Calculated properties

According to PBEsol ΔSCF on r2SCAN+rVV10 geometries, an O atom (bonded to H and C, and to Ga of the surface) of intact adsorbed MeOH on clean In$_{0.5}$Ga$_{0.5}$As(110) surface (coverage 0.69 per nm²) (remark: not checked against measurements; the alloy is an ordered stand-in) has a core-level O 1s binding-energy shift (relative to O bonded to H and C in gaseous MeOH) of -0.87 eV.